According to DFT (PBEsol), a neutral Au vacancy in Ba2Pd4AuSn3 (space group P-4m2) (40-atom cell) (remark: doubtful: it relaxed to a cell whose proportions differ from the given one's by over 8%) has a D(E) averaged from about 0.4 eV below to about 0.4 eV above E_F of 0.554 states/eV per atom.
According to HSEsol, Ta at the Nb position (Ta_Nb) (next to 12 Al) in Ti3Nb3Al10 (space group Cmmm) (substitution level 1/6) has a D(E) averaged from about 0.4 eV below to about 0.4 eV above E_F of 0.349 states/eV per atom.
At the DFT (PBEsol) level, a nanosheet of Ta3WSe8 shows a D(E) averaged from about 0.4 eV below to about 0.4 eV above E_F of 0.479 states/eV per atom.
According to DFT (PBEsol), a neutral Fe-on-Pt antisite (Fe_Pt) (site 1 of 2) in Fe2Pt3 (space group Fdd2) (simulation box of 30 atoms) has a D(E) averaged from about 0.4 eV below to about 0.4 eV above E_F of 0.882 states/eV per atom, a near-E_F spin polarization of -42.69 %, a net spin magnetisation per cell of 44.58 μB and a largest local spin magnetic moment μ_spin of 3.034 μB.
According to optB88-vdW, Zr at the Ca position (Zr_Ca) (site 1 of 3) in ordered Sr0.25Ca0.75Mg (space group P4/mmm) (dopant: Zr, 8.33%) has a D(E) averaged from about 0.4 eV below to about 0.4 eV above E_F of 0.852 states/eV per atom.
At the GAM level, the neutral Ba vacancy (V_Ba) in Ba2Ga3Sn5 (space group P-4m2) (simulation box of 30 atoms) shows a D(E) averaged from about 0.4 eV below to about 0.4 eV above E_F of 0.471 states/eV per atom.
According to MVS, CaAuCu4 (space group F-43m) has a D(E) averaged from about 0.4 eV below to about 0.4 eV above E_F of 0.398 states/eV per atom.
At the DFT (PBEsol) level, Zr at the Ta position (Zr_Ta) (next to 4 Mo and 10 Ta) in Ta5Mo2 (space group R-3m) (dopant: Zr, 2.5%) shows a D(E) averaged from about 0.4 eV below to about 0.4 eV above E_F of 0.951 states/eV per atom.
According to HSE06 hybrid DFT, vanadium at the Ni position in Ni2In3 (space group P-3m1) (substitution level 1/12) has a D(E) averaged from about 0.4 eV below to about 0.4 eV above E_F of 0.286 states/eV per atom, a near-E_F spin polarization of 5.97 % and a largest local spin magnetic moment μ_spin of 2.849 μB.
According to HSE06 hybrid DFT, a neutral Si self-interstitial (Si_i) in Hf4SiN3 (space group P63/mmc) (simulation box of 48 atoms) has a D(E) averaged from about 0.4 eV below to about 0.4 eV above E_F of 0.306 states/eV per atom.
According to HSE06 hybrid DFT, Zr at the Nb position (Zr_Nb) in NbRu2Ni (space group P4/mmm) (substitution level 1/8) has a D(E) averaged from about 0.4 eV below to about 0.4 eV above E_F of 0.587 states/eV per atom.
At the r2SCAN meta-GGA level, Cd at the In position (Cd_In) in Zr2Pd2Ag2InAl (space group P-4m2) (substitution level 1/4) shows a D(E) averaged from about 0.4 eV below to about 0.4 eV above E_F of 0.439 states/eV per atom.
At the r2SCAN meta-GGA level, TaSiC2 (space group Cm) shows a D(E) averaged from about 0.4 eV below to about 0.4 eV above E_F of 0.306 states/eV per atom.
At the DFT-LDA level, ordered Hf0.5Zr1.5Pd (space group P4mm) shows a D(E) averaged from about 0.4 eV below to about 0.4 eV above E_F of 0.730 states/eV per atom.
According to LDA (VWN), Hf3Pd4Si4 (space group Immm) has a D(E) averaged from about 0.4 eV below to about 0.4 eV above E_F of 0.346 states/eV per atom.
At the rev-vdW-DF2 level, TaNb3Se8 (space group R3m) (remark: doubtful: the cells may differ in a second way, such as a distortion that only some of them made, so their differences needn't come from the stated change) shows a D(E) averaged from about 0.4 eV below to about 0.4 eV above E_F of 0.710 states/eV per atom and a mixing energy relative to TaSe2 and NbSe2 in the R3m structure of -1.382 meV atom⁻¹.
According to r2SCAN meta-GGA, Se substituting for Te (3-fold site) in Sn2Te3 (space group R-3m) (1 in 21) has a D(E) averaged from about 0.4 eV below to about 0.4 eV above E_F of 0.438 states/eV per atom.
According to DFT-LDA, Pd3NiSe4 (space group P42/m) (remark: doubtful: the average over energy may be far from the value at the Fermi level itself, and can even change the other way) has a D(E) averaged from about 0.4 eV below to about 0.4 eV above E_F of 0.626 states/eV per atom.
At the r2SCAN+SOC level, Sr3Ga3Al2 (space group P21/m) shows a D(E) averaged from about 0.4 eV below to about 0.4 eV above E_F of 0.334 states/eV per atom.
According to HSE06 hybrid DFT, the neutral C vacancy (V_C) (next to 6 Zr) in ordered Hf0.5Zr0.5C (space group P-3m1) (simulation box of 36 atoms) has a D(E) averaged from about 0.4 eV below to about 0.4 eV above E_F of 0.106 states/eV per atom.
According to DFT (PBEsol), Sc at the Y position (Sc_Y) in Y3Fe4Si4 (space group I-42m) (substitution level 1/9) has a D(E) averaged from about 0.4 eV below to about 0.4 eV above E_F of 0.855 states/eV per atom.
According to DFT (PBEsol), Ga at the Al position (Ga_Al) (next to 4 Al and 12 Fe) in ScFe8Al3 (space group P3m1) (substitution level 1/9) has a D(E) averaged from about 0.4 eV below to about 0.4 eV above E_F of 1.076 states/eV per atom, a near-E_F spin polarization of -0.35 %, a net spin magnetisation per cell of 24.1 μB and a largest local spin magnetic moment μ_spin of 1.310 μB.
At the v2-sregTM level, Au substituting for Ru in Ta3Ru (space group P4/mmm) (1 in 8) shows a D(E) averaged from about 0.4 eV below to about 0.4 eV above E_F of 0.599 states/eV per atom.
According to DFT (PBEsol), Cl at the B position (Cl_B) in AlB2-type TiB2 (substitution level 1/16) has a D(E) averaged from about 0.4 eV below to about 0.4 eV above E_F of 0.338 states/eV per atom.
At the DFT (PBEsol) level, the neutral Zn vacancy (V_Zn) in SrRuZnP (space group P4/nmm) (simulation box of 32 atoms) shows a D(E) averaged from about 0.4 eV below to about 0.4 eV above E_F of 0.485 states/eV per atom.
At the r2SCAN+D3(BJ)+SOC level, Al at the Sn position (Al_Sn) in paolovite (Pd2Sn) (substitution level 1/8) shows a D(E) averaged from about 0.4 eV below to about 0.4 eV above E_F of 0.315 states/eV per atom.
At the OFR2 level, Ir7Ga (space group Fm-3m) shows a D(E) averaged from about 0.4 eV below to about 0.4 eV above E_F of 0.839 states/eV per atom.
According to BEEF-vdW, Cd at the Ca position (Cd_Ca) in inverse perovskite Ca3TlN (substitution level 1/24) (remark: doubtful) has a D(E) averaged from about 0.4 eV below to about 0.4 eV above E_F of 0.650 states/eV per atom.
At the r2SCAN+D3(BJ)+SOC level, the neutral Ru vacancy (V_Ru) in RuIr6Ga (space group P4/mmm) (simulation box of 32 atoms) shows a D(E) averaged from about 0.4 eV below to about 0.4 eV above E_F of 0.797 states/eV per atom.
At the DFT-LDA level, Sc6Se2S3 (space group C2/m) shows a D(E) averaged from about 0.4 eV below to about 0.4 eV above E_F of 0.551 states/eV per atom.
At the r2SCAN meta-GGA level, the neutral In vacancy (V_In) in Mg3Ni2In2 (space group R-3m) (simulation box of 28 atoms) shows a D(E) averaged from about 0.4 eV below to about 0.4 eV above E_F of 0.394 states/eV per atom.
According to DFT (PBEsol), FePt3Au2 (space group C2/m) has a D(E) averaged from about 0.4 eV below to about 0.4 eV above E_F of 0.783 states/eV per atom, a near-E_F spin polarization of -44.11 %, a largest local spin magnetic moment μ_spin of 3.102 μB and a mixing energy relative to FePt5 and FeAu5 in the C2/m structure of 12.06 meV atom⁻¹.